Formula  Symmetry  Case  Method  Remark  ΔHf [eV/atom]
At2Sn  R-3m, #166  -  rVV10  -  -0.59
Ga6ScY  P4/mmm, #123  -  rSCAN  doubtful: it includes the strain energy of another functional's geometry  -0.55
InGa5Sb3As3  Pmm2  -  MS1  -  -0.20
TiPt2S3Se3  P3m1  -  vdW-DF-C09  -  -0.71
Ta2TiSi2C5  P3m1  P3m1 order with 10% unlike pairs  r2SCAN  -  -0.17
Al3B4N6As  R3m  -  PBEsol  -  -0.80
IrNiSi  P4/nmm, #129  -  rMS-RPBEl  -  -0.46
In5N2Sb3  Cm, #8  -  r2SCAN  -  0.06
C3Pb3Si2  Fmm2, #42  -  vdW-DF2  -  0.68
chromium diarsenide  P-6m2, #187  -  HSE06  -  0.28
GeS2Sn4Te3  I4/mmm, #139  -  BEEF-vdW  doubtful: it includes the strain energy of another functional's geometry  -0.24
Sn3C4  C2/m  -  rMS-RPBEl  doubtful: it includes the strain energy of another functional's geometry  1.00
C5H5FBrN  P21/m, #11  -  r2SCAN+D4  -  -0.32
ClHSTi  R3m, #160  -  RPA@r2SCAN  -  -1.18
SSeSn  P3m1, #156  -  HSE06+D3(BJ)  doubtful: it includes the strain energy of another functional's geometry  -0.50
AlB4Mn2Ta  Pmmm, #47  -  LDA  doubtful: it includes the strain energy of another functional's geometry  -0.52
CuHfPd2  P4/mmm, #123  -  PBEsol  -  -0.58
BaV2PbO6  P4/mmm  -  PBEsol  doubtful  -2.42
CuO4Y2  I4/mmm, #139  -  LDA  doubtful: it includes the strain energy of another functional's geometry  -3.05
CGe7  Pm, #6  -  r2SCAN  -  0.30
Pt2SrZn3  Cmcm, #63  -  vdW-DF-C09  doubtful: it includes the strain energy of another functional's geometry  -0.59
As2O2Pt  R-3m, #166  -  RPA@r2SCAN  -  -0.10
ordered Cs1.5Na1.5Bi  P3m1, #156  -  r2SCAN  -  -0.48
dicalcium stannate  I4/mmm, #139  -  HSE06  doubtful: it includes the strain energy of another functional's geometry  -2.43
B3Cr  R-3m, #166  -  MS2  doubtful: it includes the strain energy of another functional's geometry  -0.17
Ir7Ge3Si  P-6m2  -  HSE06  -  -0.17
Cu2Mo5  C2/m, #12  -  optB88-vdW  doubtful: it includes the strain energy of another functional's geometry  0.31
Cu2InGa4  C2/m  -  PET-MAD-S 1.6 (machine-learned potential)  -  0.06
C2N2O3  Pnma, #62  -  rVV10  -  0.38
diindium selenide  P63/mmc, #194  -  SevenNet-0 (machine-learned potential)  -  -0.29
CI2La2  P-3m1, #164  -  r2SCAN+rVV10  doubtful: it includes the strain energy of another functional's geometry  -1.29
ordered TaSi0.5Ge0.5  Pmmm, #47  -  LDA  doubtful: it includes the strain energy of another functional's geometry  -0.19